DFT results

r2SCAN predicts that the (110) surface of Fe2VAl (space group Fm-3m) (remark: on (110), with the saddle 0.20 eV below the gas) has a kinetic barrier to dissociative adsorption of H2 gas with the r2SCAN meta-GGA of 0.00 eV.
r2SCAN gives the (101) facet of löllingite-type RuAs2 a kinetic barrier to dissociative adsorption of H2 gas with the r2SCAN meta-GGA of 0.59 eV, a dissociation barrier of adsorbed H2 (r2SCAN) of 1.20 eV, a r2SCAN transition-state energy for H2 dissociation of 0.59 eV, a r2SCAN E_ads(H2, molecular) of -0.61 eV and an adsorption energy ΔE_ads of H2 dissociated into neighboring fragments, calculated with r2SCAN of -0.62 eV.
r2SCAN predicts that the (111) facet of CrB-type NiB (remark: on (111), nearest to B and Ni) has a kinetic barrier to dissociative adsorption of H2 gas with the r2SCAN meta-GGA of 0.35 eV and a r2SCAN transition-state energy for H2 dissociation of 0.35 eV.
r2SCAN predicts that the (001) facet of TaPt5Si (space group P4/mmm) (remark: on (001), nearest to Pt) has a kinetic barrier to dissociative adsorption of H2 gas with the r2SCAN meta-GGA of 0.67 eV, a r2SCAN transition-state energy for H2 dissociation of 0.67 eV and an adsorption energy ΔE_ads of H2 dissociated into neighboring fragments, calculated with r2SCAN of -0.12 eV.
r2SCAN predicts that the (110) facet of CsCl-type RhAl (remark: on (110), with the saddle 0.56 eV below the gas) has a kinetic barrier to dissociative adsorption of H2 gas with the r2SCAN meta-GGA of 0.00 eV.
the study of a molecule's splitting in DFT (r²SCAN, on a path from the gas that only a learned potential relaxed) gives the (10-10) facet of Th5Pb4 (space group P63/mcm) (remark: on (10−10)) a kinetic barrier to dissociative adsorption of H2 gas with the r2SCAN meta-GGA of 0.00 eV.
r2SCAN gives the (010) surface of Fe2AlB2 (space group Cmmm) (remark: on (010), nearest to Fe) a kinetic barrier to dissociative adsorption of H2 gas with the r2SCAN meta-GGA of 0.27 eV, a r2SCAN transition-state energy for H2 dissociation of 0.27 eV and an adsorption energy ΔE_ads of H2 dissociated into neighboring fragments, calculated with r2SCAN of -0.08 eV.
r2SCAN gives the (0001) facet of Pt3Ga2Al4 (space group P-3m1) a kinetic barrier to dissociative adsorption of H2 gas with the r2SCAN meta-GGA of 0.67 eV and a r2SCAN transition-state energy for H2 dissociation of 0.67 eV.
r2SCAN gives the (110) surface of Ta3Si (space group P42/n) (remark: on (110), with the saddle 0.58 eV below the gas) a kinetic barrier to dissociative adsorption of H2 gas with the r2SCAN meta-GGA of 0.00 eV.
r2SCAN gives the (121) facet of Er3Cu4Ge4 (space group Immm) (remark: on (121), nearest to Cu) a kinetic barrier to dissociative adsorption of H2 gas with the r2SCAN meta-GGA of 0.23 eV, a dissociation barrier of adsorbed H2 (r2SCAN) of 0.46 eV, a r2SCAN transition-state energy for H2 dissociation of 0.23 eV and an adsorption energy ΔE_ads of H2 dissociated into neighboring fragments, calculated with r2SCAN of -0.21 eV.
r2SCAN predicts that the (001) facet of Ta4Si3As5 (space group P-42m) (remark: on (001), nearest to As and Ta) has a kinetic barrier to dissociative adsorption of H2 gas with the r2SCAN meta-GGA of 0.93 eV, a r2SCAN transition-state energy for H2 dissociation of 0.93 eV and an adsorption energy ΔE_ads of H2 dissociated into neighboring fragments, calculated with r2SCAN of 0.19 eV.
r2SCAN gives the (001) facet of ZrGeSb (space group I4/mmm) a kinetic barrier to dissociative adsorption of H2 gas with the r2SCAN meta-GGA of 0.73 eV, a r2SCAN transition-state energy for H2 dissociation of 0.73 eV and an adsorption energy ΔE_ads of H2 dissociated into neighboring fragments, calculated with r2SCAN of -0.36 eV.
r2SCAN predicts that the (103) facet of ZrNi2Si2 (space group I4/mmm) (remark: on (103), with the saddle 0.10 eV below the gas) has a kinetic barrier to dissociative adsorption of H2 gas with the r2SCAN meta-GGA of 0.00 eV.
the study of a molecule's splitting in DFT (r²SCAN, on a path from the gas that only a learned potential relaxed) gives the (100) facet of antiperovskite La3InC (remark: on the La2C side of (100)) a kinetic barrier to dissociative adsorption of H2 gas with the r2SCAN meta-GGA of 0.00 eV.
r2SCAN gives the (001) facet of Ni7Cd2B7 (space group Imma) (remark: on the second side of (001), nearest to Cd) a kinetic barrier to dissociative adsorption of H2 gas with the r2SCAN meta-GGA of 1.46 eV, a r2SCAN transition-state energy for H2 dissociation of 1.46 eV and an adsorption energy ΔE_ads of H2 dissociated into neighboring fragments, calculated with r2SCAN of 0.33 eV.
r2SCAN gives the (001) facet of ThGeSb (space group P4/nmm) a kinetic barrier to dissociative adsorption of H2 gas with the r2SCAN meta-GGA of 0.86 eV, a r2SCAN transition-state energy for H2 dissociation of 0.86 eV and an adsorption energy ΔE_ads of H2 dissociated into neighboring fragments, calculated with r2SCAN of -0.07 eV.
r2SCAN gives the (010) surface of FeAlB (space group Cmcm) (remark: on (010), nearest to Al) a kinetic barrier to dissociative adsorption of H2 gas with the r2SCAN meta-GGA of 0.50 eV, a r2SCAN transition-state energy for H2 dissociation of 0.50 eV and an adsorption energy ΔE_ads of H2 dissociated into neighboring fragments, calculated with r2SCAN of -0.79 eV.
r2SCAN gives the (001) facet of TaSiSb (space group P4/nmm) a kinetic barrier to dissociative adsorption of H2 gas with the r2SCAN meta-GGA of 1.07 eV, a r2SCAN transition-state energy for H2 dissociation of 1.07 eV and an adsorption energy ΔE_ads of H2 dissociated into neighboring fragments, calculated with r2SCAN of 0.64 eV.